Task: estimate the optB88-vdW//rev-vdW-DF2 result for the elementary step HCHO* → HCO* + H* on PF3-covered Rh(111) with 3.0 preadsorbed PF3 per nm² (1.01 nm² cell) (remark: the same calculation in rev-vdW-DF2 missed its lab check on clean surfaces' barriers; any barrier to entering the layer is left out).
Answer: energy of the transition state relative to the gas-phase reactant -0.93 eV

Q: What does harmonic transition-state theory on RPBE//rev-vdW-DF2 give for the reaction Ni(cyclo[CCHCHCHCH])(CH2CHCH2)* → Ni(CH2CHCH2)* + cyclo[CCHCHCHCH]* on Al-terminated Ni2Al3(10-11) (remark: an adsorbate's ring lies on the surface, and has nearly left its metal)?
A: The log10 of the forward rate constant in s⁻¹ (200 °C) is 9.7, the log10 of the forward rate constant in s⁻¹ (300 °C) is 10.2 and the log10 of the forward rate constant in s⁻¹ (400 °C) is 10.6.

Q: What does DFT-r2SCAN give for vacancy-mediated migration of copper in RuSi (ruthenium monosilicide) in Pm-3m, No. 221 (on Ru's site, paired with a vacancy of Ru)?
A: The Bader charge of Cu (in the lowest state) is 0.00 e, the magnetic moment of Cu (in the lowest state) is 0 μB, the relaxation volume (in the lowest state) is -5.7 Å³, the shortest Cu-Si distance (in the lowest state) is 2.51 Å and the shortest Cu-Ru distance (in the lowest state) is 2.88 Å.

Task: estimate the PBEsol on r²SCAN geometries result for vacancy-mediated migration of yttrium in Mo2C (dimolybdenum carbide) in Pbcn, No. 60 (on Mo's site, paired with a vacancy of Mo, axes a < c < b) (remark: not checked against measurements).
Answer: solute-vacancy binding energy (positive if they attract) 1.10 eV

Q: What does r²SCAN ΔSCF give for an N atom (bonded to 4 Ti at 2.05 to 2.12 Å and 1 Hf at 2.17 Å; 2.2 Å from the defect's centre; in the electrode's outer plane) at a Ti vacancy (in the electrode's outer plane) in a stack of metal-insulator-metal stack (amorphous HfO2, TiN(001) electrodes) (remark: atoms' shifts narrowly missed their lab check; one small model of the interface; the stack has a lower, rebuilt form)?
A: The core-level N 1s binding-energy shift (relative to the same atom without the defect) is -0.74 eV.

Task: estimate the harmonic transition-state theory on optB88-vdW//rev-vdW-DF2 result for the reaction Ti(N(CH3)2)3(Cp)* → Ti(cyclo[CCHCHCHCH])(N(CH3)2)3* + H* on Si-terminated C54-TiSi2(111) precovered with 7.7 CH3 per nm² (1.82 nm² cell) (remark: the same calculation in rev-vdW-DF2 missed its lab check on clean surfaces' barriers; the barrier may be too high, as the path starts above the reactants' lowest state; the surface itself rearranges; the layer rearranges into a higher form than its reference, and a lower one may exist; may be too fast, as any rise to the separated fragments isn't counted).
Answer: log10 of the reaction probability per collision from the gas (300 °C, if the layer doesn't block it) -27.4

Task: estimate the DFT-r2SCAN result for the (Si_{B} + Si_{B}) complex in BN (boron nitride) in F-43m, No. 216 (in its lowest form at each charge) (remark: not checked against measurements).
Answer: relaxation volume (charge +1, Fermi level at the valence band top) 14.0 Å³, relaxation volume (charge +1, Fermi level at the conduction band bottom) 14.5 Å³, slope of the formation energy with tensile biaxial strain in the (001) plane (charge +1, Fermi level at the valence band top, minimum over orientations) -557 meV/%, slope of the formation energy with tensile biaxial strain in the (001) plane (charge +1, Fermi level at the valence band top, maximum over orientations) -502 meV/%, slope of the formation energy with tensile strain under uniaxial stress along [110] (charge +1, Fermi level at the valence band top, minimum over orientations) -305 meV/% and slope of the formation energy with tensile strain under uniaxial stress along [110] (charge +1, Fermi level at the valence band top, maximum over orientations) -200 meV/%

Task: estimate the PBE0-D3(BJ)/SMD//B3LYP-D4 with 12 explicit outer waters result for the aqueous deprotonation reaction [Mg(C2H3O2)(H2O)5]⁺ → [Mg(C2H3O2)(OH)(H2O)4] + H⁺ (ligand, in any protonation state: acetate) (remark: the same calculation in ωB97M-V/SMD missed its lab check; the method's mean absolute error on like measurements is 2.2 log units).
Answer: pKa at 25 °C 9.0